Simulation summary

Within RPBE, a LuIr<sub>2</sub>B<sub>2</sub>(111) slab in No. 70 is found to have an E<sub>ads</sub>(dissociated CH<sub>4</sub>, adjacent fragments, RPBE) of 0.09 eV.

Within RPBE, an IrCu<sub>4</sub>Ga(010) slab in No. 65 is found to have an E<sub>ads</sub>(dissociated CH<sub>4</sub>, adjacent fragments, RPBE) of 0.22 eV.

Within RPBE, the (0001) surface of ScMo2CN2 in P63/mmc is found to have an E<sub>ads</sub>(dissociated CH<sub>4</sub>, adjacent fragments, RPBE) of -1.80 eV.

a Rh<sub>3</sub>In<sub>3</sub>Ge<sub>4</sub>(111) slab in No. 229 was studied in RPBE (remark: on (111), nearest to Rh), where its E<sub>ads</sub>(dissociated CH<sub>4</sub>, adjacent fragments, RPBE) equals 1.46 eV.

Within RPBE, a LaIrCu<sub>4</sub>(110) slab in No. 65 is found to have an E<sub>ads</sub>(dissociated CH<sub>4</sub>, adjacent fragments, RPBE) of -0.40 eV.

a ThHfSb(001) slab in No. 139 was studied in RPBE, where its E<sub>ads</sub>(dissociated CH<sub>4</sub>, adjacent fragments, RPBE) equals -0.14 eV.